DFT results

* SnCu$_{2}$Pt$_{5}$ (Pbam): r2SCAN, for the best-conducting or the mean polarisation (remark: above a zero of ε1 at 5.36 eV that is too damped to count) lowest plasmon energy (best-conducting or mean polarization) 20.28 eV
* PdNi$_{2}$Sc$_{6}$ (Immm): r2SCAN, for the best-conducting or the mean polarisation (remark: above a zero of ε1 at 0.64 eV that is too damped to count) lowest plasmon energy (best-conducting or mean polarization) 12.93 eV
* Ga$_{7}$Cu$_{2}$Ru (P4/mnc): r2SCAN, for the best-conducting or the mean polarisation (remark: above a zero of ε1 at 1.23 eV that is too damped to count) lowest plasmon energy (best-conducting or mean polarization) 14.98 eV
* La3BiTe2 (Cmmm): r2SCAN, for the best-conducting or the mean polarisation (remark: above a zero of ε1 at 1.33 eV that is too damped to count) lowest plasmon energy (best-conducting or mean polarization) 10.40 eV
* V$_{2}$CuTe$_{4}$ (Pm): r2SCAN, for the best-conducting or the mean polarisation (remark: above a zero of ε1 at 0.80 eV that is too damped to count) lowest plasmon energy (best-conducting or mean polarization) 17.22 eV
* Ta4CN3 (Pm-3m): r2SCAN, for the best-conducting or the mean polarisation (remark: above a zero of ε1 at 4.06 eV that is too damped to count) lowest plasmon energy (best-conducting or mean polarization) 20.17 eV
* Re$_{2}$V$_{13}$ (P$\bar{1}$): r2SCAN, for the best-conducting or the mean polarisation (remark: above a zero of ε1 at 1.48 eV that is too damped to count) lowest plasmon energy (best-conducting or mean polarization) 10.68 eV
* Hf$_{3}$MgN$_{4}$ (Pm$\bar{3}$m): r2SCAN, for the best-conducting or the mean polarisation lowest plasmon energy (best-conducting or mean polarization) 2.74 eV
* Cd$_{11}$Na$_{3}$ (Immm), wavelength: 950, thickness: 10: r2SCAN+rVV10, for the best-conducting or the mean polarisation lowest plasmon energy (best-conducting or mean polarization) 8.08 eV
* YScZn (P4/nmm): r2SCAN+rVV10, for the best-conducting or the mean polarisation (remark: above a zero of ε1 at 0.51 eV that is too damped to count) lowest plasmon energy (best-conducting or mean polarization) 12.84 eV
* MnCo2Ga3 (P4/mmm): r2SCAN, for the best-conducting or the mean polarisation (remark: above a zero of ε1 at 1.60 eV that is too damped to count) lowest plasmon energy (best-conducting or mean polarization) 18.21 eV
* Ga$_{4}$Sm$_{9}$ (I4/m): r2SCAN, for the best-conducting or the mean polarisation (remark: above a zero of ε1 at 0.10 eV that is too damped to count) lowest plasmon energy (best-conducting or mean polarization) 13.00 eV
* Mn6Fe7 (R-3m), wavelength: 633, thickness: 10: r2SCAN, for the best-conducting or the mean polarisation (remark: above a zero of ε1 at 0.50 eV that is too damped to count) lowest plasmon energy (best-conducting or mean polarization) 10.06 eV
* Fe$_{7}$Nb$_{6}$ mu phase: r2SCAN, for the best-conducting or the mean polarisation (remark: above a zero of ε1 at 1.08 eV that is too damped to count) lowest plasmon energy (best-conducting or mean polarization) 9.86 eV
* Zn$_{4}$Ni$_{4}$Sr$_{3}$ (I$\bar{4}$3m): r2SCAN, for the best-conducting or the mean polarisation lowest plasmon energy (best-conducting or mean polarization) 11.14 eV
* Sc2AsTe (R-3m): r2SCAN+rVV10, for the best-conducting or the mean polarisation (remark: above a zero of ε1 at 1.14 eV that is too damped to count) lowest plasmon energy (best-conducting or mean polarization) 17.12 eV